DFT results

[RPBE//r²SCAN+rVV10] N-covered (15.3 per nm²) rearranged C54-TiSi2(001), starting from the bare surface, 1.57 nm² slab cell (remark: a rebuilt layer, which a real surface needn't reach): work function = 4.20 eV, change in work function from the unmodified surface = -0.10 eV